DFT results

At the r2SCAN+rVV10 level, BaPb3S4 (Cmmm, no. 65) shows a distance to the next valence band of 1.02 eV.
At the r2SCAN+rVV10 level, BaPbSe4Sn2 (P2/m, no. 10) shows a distance to the next valence band of 0.90 eV.
According to r2SCAN+rVV10, Cl6SnTl2 (Fm-3m, no. 225) has a distance to the next valence band of 0.00 eV.
At the r2SCAN+rVV10 level, K3Pr2PmSe6 (C2/m) shows a distance to the next valence band of 0.00 eV.
At the r²SCAN level, Sr3Y2O6 (I4/mmm) shows a distance to the next valence band of 0.15 eV.
At the r2SCAN+rVV10 level, BiLiRbTl (R3m, no. 160) shows a distance to the next valence band of 0.54 eV.
According to r2SCAN+rVV10, Br5Rb2Tl (I4mm, no. 107) has a distance to the next valence band of 0.26 eV.
At the r²SCAN level, CaO9Ra3Ta2 (P-3m1, no. 164) shows a distance to the next valence band of 0.00 eV.
According to r²SCAN, Sr2Zn(BO3)2 (C2/m) has a distance to the next valence band of 0.09 eV.
At the r²SCAN level, Ba3O4Pt (I4/mmm, no. 139) shows a distance to the next valence band of 0.21 eV.
According to r2SCAN+rVV10, AcPdI (R-3m) has a distance to the next valence band of 1.39 eV.
According to r²SCAN, ClF3Sn2 (P213, no. 198) has a distance to the next valence band of 0.00 eV.
According to r2SCAN+rVV10, C15H9NO2 (P-1, no. 2) has a distance to the next valence band of 0.01 eV.
According to r2SCAN+rVV10, C18H8Ag3N3O3 (C2/c, no. 15) has a distance to the next valence band of 0.13 eV.
According to r2SCAN+rVV10, BaZrSe2S (P4/mmm) has a distance to the next valence band of 0.00 eV.
At the r²SCAN level, AsCaO2Pa (I4mm, no. 107) shows a distance to the next valence band of 0.00 eV.
According to r²SCAN, double perovskite MgO6Pb2Te (R-3, no. 148) has a distance to the next valence band of 0.22 eV.
According to r2SCAN+rVV10, LaP2S7Tl2 (C2/m, no. 12) has a distance to the next valence band of 0.02 eV.
At the r2SCAN+rVV10 level, Ba4AsH5 (C2/m) shows a distance to the next valence band of 0.33 eV.
According to r2SCAN+rVV10, NaICl3 (C2/m) has a distance to the next valence band of 0.11 eV.
At the r2SCAN+rVV10 level, AsCa3Cl3 (Pm-3m, no. 221) shows a distance to the next valence band of 0.00 eV.
At the r2SCAN+rVV10 level, SSeSnSr (Pmm2, no. 25) shows a distance to the next valence band of 2.15 eV.
According to r²SCAN, Ca2CuIO2 (R-3m, no. 166) has a distance to the next valence band of 0.00 eV.
At the r²SCAN level, Ba3WN4 (Pmn21) shows a distance to the next valence band of 0.22 eV.